Calculated properties

Within r2SCAN+U+rVV10, O2 Pb1 Ti1 (Cmcm) (no spin) is found to have an average volume per atom of 17 Å³ per atom.

Within r2SCAN+rVV10, C1 Cu1 Nb1 O5 (Pccn) is found to have an enthalpy of formation of -1.9 eV/atom.

Cu2 K1 O2 (Cmcm) was studied in r2SCAN+U, where its enthalpy of formation equals -1.0 eV/atom.

Within r2SCAN+rVV10, Cr2 Se5 W1 (P-3) is found to have an enthalpy of formation of -0.7 eV/atom.

Mn2 Si1 Ti1 (P4/mmm) was studied in r2SCAN, where its theoretical density equals 6.12 g/cm³, its energy relative to competing phases equals 121 meV/atom, its E_coh per atom equals 4.33 eV/atom and its density of states at the Fermi level equals 0.62 per eV per atom.

A (110) slab of K1 Sb1 Te2 (C2/c) was studied in r2SCAN+rVV10, where its specific surface energy equals 0.2 J m-2.

Within r2SCAN+rVV10, Bi1 Sb2 Se5 (C2/m) is found to have a theoretical density of 6.22 g/cm³, an energy relative to competing phases of 49 meV/atom and an E_coh per atom of 2.97 eV/atom.

Within r2SCAN+rVV10, Mo2 O7 Si1 (P-1) is found to have a maximum on-site magnetic moment of 0.41 μ_B, a spontaneous magnetization of 0.00 T and an energy gain of the FM state over the most stable alternative spin configuration of -2 meV per magnetic atom.